Simulation summary

[r²SCAN+U] monoclinic MoRb2Cl2F4 (space group C2/m, No. 12): hole effective mass along [010] = 7.3 m0, effective mass of holes in the c direction = 35 m0
[r²SCAN] orthorhombic CuYCaS3 (space group Pnma, No. 62): hole effective mass along [010] = 0.66 m0, effective hole mass parallel to a = 1.8 m0, effective mass of holes in the c direction = 4.6 m0
[r²SCAN] rhombohedral BiNa2RbF6 (space group R3, No. 146): in-plane (ab) hole effective mass = 20 m0, effective mass of holes in the c direction = 11 m0
[r²SCAN+rVV10] monoclinic AuHgTlS2 (space group P2/c, No. 13): hole effective mass along [010] = 0.48 m0, hole eff. mass (6° from [10−1]) = 0.79 m0, hole eff. mass (17° from [101]) = 3.5 m0
[r²SCAN+rVV10] monoclinic In2Ba3Sb4 (space group C2/c, No. 15): effective hole mass along a direction tilted 13° from the normal to the a–b plane = 0.18 m0, valence-band hole effective mass at an angle of 13° to a = 0.53 m0, hole effective mass along [010] = 0.72 m0
[r²SCAN] monoclinic VPaSr2S6 (space group P2_1/c, No. 14): hole effective mass along [010] = 1.8 m0, valence-band hole effective mass at an angle of 2° to a = 2.3 m0, effective hole mass along a direction tilted 2° from the normal to the a–b plane = 5.0 m0
[r²SCAN+rVV10] rhombohedral BiSrRaI (space group R3m, No. 160): in-plane (ab) hole effective mass = 1.8 m0, effective mass of holes in the c direction = 2.7 m0
[r²SCAN+rVV10] trigonal ReAgKCl6 (space group P-31c, No. 163): in-plane (ab) hole effective mass = 6.8 m0, effective mass of holes in the c direction = 39 m0
[r²SCAN+rVV10] orthorhombic CdGdCsSe3 (space group Cmcm, No. 63): effective hole mass parallel to a = 0.42 m0, effective mass of holes in the c direction = 2.1 m0, hole effective mass along [010] = 3.1 m0
[r²SCAN] rhombohedral Bi4CaBaO8 (space group R3m, No. 160): in-plane (ab) hole effective mass = 1.9 m0, effective mass of holes in the c direction = 3.0 m0
[r²SCAN+rVV10] trigonal InSrKCl6 (space group P-31c, No. 163): in-plane (ab) hole effective mass = 21 m0, effective mass of holes in the c direction = 3.7 m0
[r²SCAN] monoclinic Cr2MgAgO8 (space group C2/m, No. 12): hole effective mass at 6° from the a* axis = 5.1 m0, m_h at 6° to [001] = 12 m0, hole effective mass along [010] = 38 m0
[r²SCAN+U+rVV10] Zn2MnI6 (space group C2/m): hole effective mass along [010] = 0.28 m0, effective hole mass along a direction tilted 12° from the normal to the a–b plane = 10 m0
[r²SCAN+rVV10] Tl4ThTe4 (space group C2/m): hole effective mass along [010] = 0.43 m0, valence-band hole effective mass at an angle of 17° to a = 1.0 m0, effective hole mass along a direction tilted 17° from the normal to the a–b plane = 1.6 m0
[r²SCAN] orthorhombic BiYSiO5 (space group Pbca, No. 61): effective hole mass parallel to a = 5.7 m0, hole effective mass along [010] = 13 m0, effective mass of holes in the c direction = 14 m0
[r²SCAN+rVV10] triclinic C18H18Cl2N2O2 (space group P-1, No. 2): effective hole mass parallel to a = 1.1 m0
[r²SCAN+rVV10] monoclinic N7H5 (space group P2_1/c, No. 14): hole effective mass along [010] = 5.0 m0, m_h at 19° to [001] = 6.8 m0, hole effective mass at 19° from the a* axis = 22 m0
[r²SCAN] monoclinic VScO4 (space group C2/m, No. 12): hole effective mass along [010] = 2.2 m0, effective hole mass along a direction tilted 14° from the normal to the a–b plane = 7.3 m0, valence-band hole effective mass at an angle of 14° to a = 17 m0
[r²SCAN] orthorhombic SrNaAsO4 (space group Pnma, No. 62): hole effective mass along [010] = 3.2 m0, effective mass of holes in the c direction = 18 m0, effective hole mass parallel to a = 21 m0
[r²SCAN+rVV10] rhombohedral AuKCl2 (space group R-3m, No. 166): in-plane (ab) hole effective mass = 11 m0, effective mass of holes in the c direction = 1.7 m0
[r²SCAN] monoclinic Al2GaN3 (space group Cm, No. 8): hole effective mass along [010] = 1.4 m0, valence-band hole effective mass at an angle of 10° to a = 2.0 m0, effective hole mass along a direction tilted 10° from the normal to the a–b plane = 3.2 m0
[r²SCAN] trigonal Na2BaMgP2O8 (space group P-3m1, No. 164): in-plane (ab) hole effective mass = 6.8 m0, effective mass of holes in the c direction = 2.6 m0
[r²SCAN+U+rVV10] monoclinic VTl2LiCl6 (space group C2/m, No. 12): hole effective mass along [010] = 1.9 m0, m_h at 17° to [001] = 32 m0
[r²SCAN] trigonal SnMg2Tl3F9 (space group P-3m1, No. 164): in-plane (ab) hole effective mass = 10 m0, effective mass of holes in the c direction = 12 m0